Computed values

Task: estimate the r2SCAN-D4//PBE0-D3(BJ) result for gaseous [V(NCO)4]2 (remark: a ground state's spin is unsure).
Answer: ΔE(BS singlet − triplet) 0.9 kJ mol⁻¹

Q: What does HSE06-D3(BJ)//r2SCAN+rVV10 give for the etch step (*N)SiF3 + FNO(g) → *N(NO) + SiF4(g) (FNO breaking the last Si-N back bond; once the site has reacted with 2 HF) on non-crystalline Si$_3$N$_4$ with areal densities of 4.3 fluorine atoms/nm² and 4.3 NH groups/nm² (Si site with initial Si-F bond lengths of 1.57, 1.58 and 1.58 Å and Si-N of 1.67 Å, cleavage of the 1.67 Å bond, 1.16 nm² surface cell) (remark: its edge-sharing tetrahedra may be unusually reactive; one patch of a glass that a learned potential made; one site of one small amorphous model; the surface is metastable, as it has a lower form)?
A: The calculated band gap E$_g$ of the thin slab after reaction (surface states included, any gas-phase product removed) is 4.19 eV, the E$_{HOMO}$ of the reacted slab (E$_{vac}$ = 0, any gas product removed) is -7.17 eV and the lowest unoccupied energy level of the slab relative to vacuum after the reaction step and removal of any gaseous product is -2.98 eV.